Computed values

short-circuited metal-ferroelectric-metal capacitor with (001)-oriented Pca21 Hf0.5Zr0.5O2 and RuAl(110) electrodes, 8 cation planes thick, ordered alloy, CsCl-type RuAl strained to fit the film, abrupt single-domain model, polarization counted from cubic fluorite, with 1/2 O removed for each outermost cation at its top interface, polarized toward the top interface by r²SCAN+rVV10 (remark: not checked against measurements) → polarization along the film normal for the mid-film structure at zero electric field, with respect to cubic fluorite 54.7 μC/cm2, mid-film electric displacement 54.6 μC/cm2, out-of-plane lattice strain in the center of the film relative to bulk under the same in-plane strain -0.2 %, bulk ⟨Δz⟩ (mean out-of-plane polar cation–anion offset) 0.29 Å